LAK ΔSCF on r²SCAN geometries run on In-Ga-Zn oxide (amorphous, 1:2:1 metal atomic ratio), pristine, quenched model 5 (remark: such values missed their lab check; a learned potential made the glass) finished: shift in the average binding-energy separation (O 1s minus In 3d) with respect to crystalline In2O3 = 0.31 eV, shift of the average ΔBE (O 1s − Ga 2p) from its value in crystalline β-Ga2O3 = -0.17 eV, shift in the average binding-energy separation (O 1s minus Zn 2p) with respect to crystalline ZnO = -0.28 eV
optB88-vdW on rev-vdW-DF2 geometries run on bare m-ZrO2(001) surface, ordered monolayer of the carboxylic acid C5H10O2 (R-COOH → RCOO* + H*, R = butyl, H* on a surface anion), coverage 3.73 molecules nm⁻², 1 per surface cell (remark: this kind of calculation missed its lab check; such changes were mostly too negative; the surface may rebuild to a lower form; includes a rearrangement of the surface) finished: work function shift ΔΦ on coating (vacuum-level step, excluding band bending) = -1.53 eV
r²SCAN+rVV10 on rescaled r²SCAN geometries run on hexagonal TaN (#187), phosphorus interstitial defect (P(i)), P pushes one N aside and takes its lattice position, PH3/H2 atmosphere at 1 bar of each gas, barring compound formation (remark: not checked against measurements; the small cell strains the interstitial, raising its energy) finished: common logarithm of the equilibrium P-to-host atom ratio in solid solution at 100 °C = -95.8, common logarithm of the equilibrium P-to-host atom ratio in solid solution at 400 °C = -52.8, common logarithm of the equilibrium P-to-host atom ratio in solid solution at 800 °C = -32.7
rev-vdW-DF2 run on decomposition step of surface-bound cyclic CH2CH2CH2CH2CH2CH to cyclic CH2CH2CH2CH2CHCH plus adsorbed H on Al/Ru-terminated RuAl(110) (remark: not checked against measurements) finished: surface reaction energy ΔE, each adsorbate in its own cell = -0.52 eV